Computed values

Formula	Symmetry	System	Theory	Remark	Result
sodium nickel oxide	P21/c	(010) surface, 4.5-Å-thick slab	r²SCAN	-	ionisation energy 4.18 eV
RbAg2FeV2O8	P-3	neutral Fe interstitial, 42-atom cell	r²SCAN	not the ground state	net spin magnetic moment per cell 17 μ_B; max. atomic spin moment ms 3.835 μ_B
CsF6RbTe	P3	neutral fluorine vacancy (VF) (2-fold site), 27 atoms per supercell	GGA-PBEsol	doubtful	computed max. energy gap near EF 2.001 eV
Br3InSn	R-3	-	GGA-PBEsol	doubtful	static k value 21.7
BaMg2AuAg	I4mm	(100) surface, 6.7 Å film	PET-OMAD-S (machine-learned potential)	-	surface formation energy 0.69 J m-2
Mg2Sr3Zn7	C2/m	-	HSE	-	computed band gap 0.00 eV
HfTe4	P4/mcc	(110) surface, 9.2-Å-thick slab	HSE	-	ionisation energy 5.21 eV
CuTa2O6	P-1	-	r2SCAN+SOC	not the ground state	max. atomic spin moment ms 0.679 μ_B; largest magnitude of the atomic orbital moment μL 0.037 μ_B